Crystal, Symmetry, Theory, Remark, Result
HgAl4As4Se, "R3m, No. 160", optB88-vdW, -, reciprocal of the direction-averaged inverse hole effective mass 0.253 m_0
CdHg2S2Se, "Cmc2_1, No. 36", EV93, -, reciprocal of the direction-averaged inverse hole effective mass 0.202 m_0
K3F2Cl, "P-3m1, No. 164", DFT-PBEsol, -, reciprocal of the direction-averaged inverse hole effective mass 2.005 m_0; Hill shear modulus 14.39 GPa; Young's modulus (Voigt–Reuss–Hill average) 36.60 GPa; stiffness matrix element C11 43.68 GPa; stiffness matrix element C12 16.94 GPa
In5AlP6, "P3m1, No. 156", DFT (r2SCAN), -, reciprocal of the direction-averaged inverse hole effective mass 0.252 m_0
B6NP5, "P3m1, No. 156", r²SCAN-L, -, reciprocal of the direction-averaged inverse hole effective mass 0.353 m_0
Hg3In3AsP2Se3, Cm, hybrid DFT (HSE06), -, reciprocal of the direction-averaged inverse hole effective mass 0.133 m_0; mixing energy relative to HgInAsSe and HgInPSe in the R3m structure -0.203 meV per atom
Sr2TlInCl2Br4, "Pm, No. 6", DFT-PBEsol, -, reciprocal of the direction-averaged inverse hole effective mass 1.807 m_0; Hill shear modulus 6.20 GPa; Young's modulus (Voigt–Reuss–Hill average) 16.13 GPa; ω_max(Γ) of the simulation cell 185.1 1/cm; mixing energy relative to SrInClBr2 and SrTlClBr2 in the P21/m structure 0.372 meV per atom; polycrystalline Poisson's ratio ν (Hill average) 0.300
SnPb5O8, "P-1, No. 2", r²SCAN+rVV10, doubtful, reciprocal of the direction-averaged inverse hole effective mass 1.809 m_0
magnesium molybdate (MgMoO4), "Cmcm, No. 63", r²SCAN+rVV10, -, reciprocal of the direction-averaged inverse hole effective mass 1.347 m_0
Y2Si2Se7, "C2/m, No. 12", DFT-PBEsol, -, reciprocal of the direction-averaged inverse hole effective mass 0.414 m_0; Hill shear modulus 16.98 GPa; Young's modulus (Voigt–Reuss–Hill average) 44.63 GPa; polycrystalline Poisson's ratio ν (Hill average) 0.314; aggregate compressional wave velocity VP 3.798 km s⁻¹
MgHg3S4, "P-43m, No. 215", DFT-PBEsol, -, reciprocal of the direction-averaged inverse hole effective mass 0.156 m_0; Hill shear modulus 15.95 GPa; Young's modulus (Voigt–Reuss–Hill average) 43.92 GPa; stiffness matrix element C11 70.86 GPa; stiffness matrix element C12 53.55 GPa
Zn2SnSiSb4, I-4, DFT (r2SCAN), -, reciprocal of the direction-averaged inverse hole effective mass 0.088 m_0; ω_max(Γ) of the simulation cell 325.7 1/cm
Ca4AsTe2Cl, "I4/mmm, No. 139", GLLB-SC, -, reciprocal of the direction-averaged inverse hole effective mass 0.833 m_0
ZnSnPAs, "I2_12_12_1, No. 24", DFT (r2SCAN), -, reciprocal of the direction-averaged inverse hole effective mass 0.138 m_0; ω_max(Γ) of the simulation cell 328.2 1/cm
CsRbSr2Bi2, "P4mm, No. 99", DFT (r2SCAN), -, reciprocal of the direction-averaged inverse hole effective mass 0.840 m_0
Ca2H2O2ClBr, P3m1, DFT-PBEsol, -, reciprocal of the direction-averaged inverse hole effective mass 1.007 m_0; Hill shear modulus 20.11 GPa; Young's modulus (Voigt–Reuss–Hill average) 52.43 GPa; stiffness matrix element C11 83.47 GPa; stiffness matrix element C12 35.94 GPa
Ba2ZrPbO6, "Fm-3m, No. 225", TM, doubtful, reciprocal of the direction-averaged inverse hole effective mass 1.293 m_0
Cs2Hg3Pb2S8, P-1, r²SCAN+rVV10, -, reciprocal of the direction-averaged inverse hole effective mass 1.371 m_0
BeCd2Se3, P3m1, MS0, -, reciprocal of the direction-averaged inverse hole effective mass 0.353 m_0
Cs2HSeI, "P2_1/m, No. 11", DFT-PBEsol, doubtful, reciprocal of the direction-averaged inverse hole effective mass 1.475 m_0
AgCd2GaS4, I-42m, DFT (r2SCAN), -, reciprocal of the direction-averaged inverse hole effective mass 0.549 m_0
Mg5VO6, C2/m, r²SCAN+rVV10, doubtful, reciprocal of the direction-averaged inverse hole effective mass 5.413 m_0
K4Pd2TeSe3, Cm, DFT (r2SCAN), -, reciprocal of the direction-averaged inverse hole effective mass 1.788 m_0; ω_max(Γ) of the simulation cell 221.1 1/cm; mixing energy relative to K2PdSe2 and K2PdTe2 in the Immm structure 10.75 meV per atom
KIn2ClBr2, "I4/mmm, No. 139", DFT-PBEsol, -, reciprocal of the direction-averaged inverse hole effective mass 0.314 m_0; Hill shear modulus 6.92 GPa; Young's modulus (Voigt–Reuss–Hill average) 18.60 GPa; stiffness matrix element C11 29.47 GPa; stiffness matrix element C12 22.54 GPa